HSE06 gives Al vacancy in chalcopyrite AgAlS2 (I-42d) a (-2/-3) level relative to the valence band maximum of 1.87 eV and a (-2/-3) level's depth below the conduction band minimum of 1.29 eV.
HSE06 predicts that a tungsten-on-vanadium substitution in O6SrV2 (C2/m) (remark: further charges may be stable; The perfect crystal gains by a distortion that a defect or a carrier set off in another calculation, so it is probably unstable at 0 K, and these numbers are for the undistorted form) has a (+1/0) level relative to the valence band maximum of 2.79 eV and a (+1/0) level's depth below the conduction band minimum of 1.21 eV.
r²SCAN gives AlGaO4Zn (Imma) a distance to the convex hull of 8 meV/atom, a cohesive energy per atom of 5.20 eV atom⁻¹ and a crystal density of 5.44 g/cm^3.
r²SCAN predicts that a neutral vacancy on the aluminum sublattice in Al3O6Y (C2/c) (8f position, fractional coordinates 0.21, 0.1, 0.78, aluminum-rich environment) has a defect formation enthalpy ΔHf of 11.97 eV.
DD-RSH-CAM gives a magnesium-on-yttrium substitution in Sc3Se6Y (P21/m) a (0/-1) level relative to the valence band maximum of 0.03 eV and a (0/-1) level's depth below the conduction band minimum of 1.29 eV.
r2SCAN with HSE06 band edges gives a chlorine-on-oxygen substitution in O6WY2 (P212121) (Wyck. 4a, frac. coords. 0.18 0.64 0.82) a zero-phonon transition energy for hole capture by the q = 0 defect of 3.94 eV, a relaxation energy for hole capture in charge state 0 of 0.99 eV, a ⟨ħω⟩ (h⁺ capture, initial q = 0) of 75 meV, a lower bound on the HR factor for hole capture at charge 0 of 13.2, a classical barrier height Eb for nonradiative h⁺ capture at q = 0 of 2.18 eV and a peak emission energy Eem for hole capture at charge 0 (if radiative) of 2.94 eV.
HSE06 gives a random alloy of Y1.5In4.5WO12 (R-3) a bandgap calculated with spin–orbit coupling (SOC) of 3.99 eV.
DD-RSH-CAM predicts that Mg on Y's site in YAG (Y3Al5O12) (Ia-3d) has a (0/-1) level relative to the valence band maximum of 2.50 eV and a (0/-1) level's depth below the conduction band minimum of 5.65 eV.
r2SCAN with HSE06 band edges predicts that a zirconium-on-scandium substitution in thortveitite (O7Sc2Si2) (C2/m) has a PL FWHM (300 K, hole capture, initial charge 0) of 0.67 eV.
HSE06 gives an oxygen interstitial in scheelite LuNbO4 a (+2/0) level relative to the valence band maximum of 0.93 eV, a (+2/0) level's depth below the conduction band minimum of 4.42 eV, a (0/-2) level relative to the valence band maximum of 2.65 eV and a (0/-2) level's depth below the conduction band minimum of 2.70 eV.
r²SCAN predicts that the (102) surface of Ba4SrSn5O15 (P4/mmm) (ending in SnO2 over BaO, SnO2, BaO, SnO2, BaO, SnO2 and BaO, from the bulk band edges) has a VBM depth below vacuum of 5.55 eV.
r2SCAN with HSE06 band edges gives a vacancy on the germanium sublattice in CuGeSe7Y3 (P63) (remark: further charges may be stable) a zero-phonon energy for electron capture at a centre of charge +1 of 1.12 eV, a reorganization energy for electron capture by the q = +1 defect of 0.43 eV, a ⟨ħω⟩ (e⁻ capture, initial q = +1) of 16 meV, a Huang–Rhys factor S (lower bound, electron capture, q = +1) of 26.4, a classical nonradiative multiphonon (NMP) barrier for electron capture in charge state +1 of 0.28 eV and an emission peak energy for radiative electron capture in charge state +1 of 0.70 eV.
r²SCAN predicts that a random alloy of NbAsP (P content 26.7%) (I41md) has an enthalpy of formation of -0.87 eV atom⁻¹.
r2SCAN with HSE06 band edges predicts that Ga on Ge's site in Al4GeO8 (C2/m) (remark: further charges may be stable) has a (0/-1) level relative to the valence band maximum of 1.78 eV and a (0/-1) level's depth below the conduction band minimum of 4.17 eV.
r2SCAN with HSE06 band edges predicts that a lanthanum-on-calcium substitution in cuspidine (Ca4F2O7Si2) (on the 4e position, fractional coordinates 0.03, 0.08, 0.32) (remark: further charges may be stable) has a number of unpaired electrons (q = +1) of 0.00 and a number of unpaired electrons (q = 0) of 1.
r2SCAN+rVV10 gives the (100) surface of NaCdSb (Pnma) (ending in Na over Cd) an E_surf of 0.53 J m⁻².
r2SCAN with HSE06 band edges predicts that Si on Ga's site in hexagonal InGaO3 (P63/mmc) has a (+1/0) level relative to the valence band maximum of 3.25 eV and a (+1/0) level's depth below the conduction band minimum of 0.02 eV.
r2SCAN+rVV10 with HSE06 band edges gives a silicon-on-gallium substitution in CdGaSSb (R3m) a (+1/0) level relative to the valence band maximum of 0.90 eV and a (+1/0) level's depth below the conduction band minimum of 0.01 eV.
r2SCAN+U predicts that the (100) CaNiO7P2 surface (P-1) (top layer O, then O, from the bulk band edges) has a VBM depth below vacuum of 8.37 eV.
r²SCAN predicts that the (001) Ca4O9Ru2 surface (P21/c) (top layer O, then O and O) has an occupied surface-state level above the bulk VBM of 0.93 eV and an isotropic surface stress f (tensile positive) of 0.7 N/m.
HSE06 predicts that the (121) AlLuO3 surface (Imma) (top layer 2 O, then O, from the bulk band edges) has a VBM depth below vacuum of 7.83 eV.
r²SCAN predicts that the (110) Cu2S4SiZn surface (Pmn21) (top layer ZnS, then CuS) has an E_surf of 0.34 J m⁻².
r2SCAN+U predicts that a neutral vacancy on the manganese sublattice in CrF5Mn (C2/c) (manganese chemical potential at its upper limit) has a net moment change of -7 μ_B.
r2SCAN with HSE06 band edges gives a selenium-on-phosphorus substitution in skutterudite IrP3 a number of unpaired electrons (q = +1) of 0.00, a number of unpaired electrons (q = 0) of 1 and a number of unpaired electrons (q = -1) of 0.00.
r2SCAN+rVV10 predicts that the (100) C2H8Cl2CuN4 surface (C2/c) (top layer CuNCl, then N, from the bulk band edges) has a VBM depth below vacuum of 6.69 eV.
r2SCAN+rVV10 predicts that the (100) surface of Cs2ReO3Cl3 (Pnma) (ending in Cs over O) has an outward displacement of the outermost Cs atoms relative to the slab centre of -0.13 Å.
r²SCAN predicts that the (100) Ca3GeO surface (Pnma) (top layer Ca, then CaGeO) (remark: The ionisation energy lies outside the usual range, so it may be wrong) has an unoccupied surface-state position below the conduction band edge of 0.30 eV and an isotropic surface stress f (tensile positive) of 0.7 N/m.
r2SCAN with HSE06 band edges gives a vacancy on the niobium sublattice in NbO3Rb (P4mm) a number of unpaired electrons (q = -5) of 0.00.
r²SCAN gives the (10-1) X1-La2O5Si surface (top layer O, then 2 O and La, from the bulk band edges) a VBM depth below vacuum of 6.28 eV.
r2SCAN with HSE06 band edges gives a chlorine-on-oxygen substitution in InO4V (Cmcm) (site (0, 0.25, 0.05), multiplicity 8, Wyckoff letter f) (remark: further charges may be stable) a (+1/0) level relative to the valence band maximum of 3.07 eV and a (+1/0) level's depth below the conduction band minimum of 1.64 eV.
r2SCAN with HSE06 band edges gives a vacancy on the nitrogen sublattice in N3TaZn2 (Cmc21) (8b site (0.16, 0.17, 0.38)) a (+3/+2) level relative to the valence band maximum of 0.19 eV, a (+3/+2) level's depth below the conduction band minimum of 3.31 eV, a (+2/+1) level relative to the valence band maximum of 0.73 eV, a (+2/+1) level's depth below the conduction band minimum of 2.76 eV, a (+1/0) level relative to the valence band maximum of 2.49 eV and a (+1/0) level's depth below the conduction band minimum of 1.01 eV.
r2SCAN with HSE06 band edges gives a strontium interstitial in Ge3O8Sr2 (C2/m) (under the most favorable growth conditions for the defect) (remark: further charges may be stable) a formation energy ΔEf with the Fermi level at the center of the bandgap of 3.56 eV.